When polar orthorhombic (space group No. 29) ZrO₂ co-substituted with Y (3.12% of cation sites) and Gd (3.12% of cation sites) plus compensating O-site vacancies (1.56% of O sites) (cell and ions relaxed to zero stress, single Zr₃₀YGdO₆₃ SQS cell) is calculated with DFT-r2SCAN (remark: not checked against measurements), the a-axis lattice constant is 5.299 Å, the unit-cell parameter b is 5.088 Å and the unit-cell edge c is 5.127 Å.
We ran r2SCAN+rVV10 on an anatase-type TiO₂–SiO₂ superlattice with (100) stacking (2 and 1 cation planes in turn, stress-free, space group P1, the ideal anatase cell's axes) (remark: not checked against measurements) and found that its a-axis lattice constant is 3.499 Å, its b lattice parameter is 3.759 Å, its cell parameter along the c axis is 10.053 Å, its cell volume per formula unit is 33.05 Å3 and its maximum lattice angle deviation from 90° is 0.5 degrees.
When Si-doped rocksalt ZnO with Si on 4.17% of cation sites and charge-compensating cation vacancies on 4.17% (cell and ions relaxed to zero stress, single Zn₄₄Si₂O₄₈ SQS cell) is calculated with DFT-r2SCAN (remark: not checked against measurements), the a-axis lattice constant is 4.251 Å.
We ran r2SCAN+rVV10 on AlN in the flat-layer P6_3/mmc-type hexagonal structure (planarity imposed), 33.3% of cation sites occupied by Y (lattice-matched in plane to wurtzite (0001), biaxially strained by -1%, one SQS supercell (Al₃₂Y₁₆N₄₈)) (remark: not checked against measurements) and found that its a-axis lattice constant is 3.312 Å and its unit-cell edge c is 5.037 Å.